With DFT-LDA, we obtain for rock-salt indium monoarsenide (Fm-3m) ((111)-plane biaxial strain: -0.8%) a lowest zone-center optical phonon frequency (negative if imaginary) of 129.6 cm-1.
With GGA-PBEsol, we obtain for AlCu (P4/mmm) ((110)-plane biaxial strain: -2%) a lowest zone-center optical phonon frequency (negative if imaginary) of 240.6 cm-1.